DFT (LDA) run on Sc3HfN4 [No. 65], uniaxial strain ε = -3% along [001] finished: density of states within about 0.2 eV of the Fermi energy = 0.142 states/eV per atom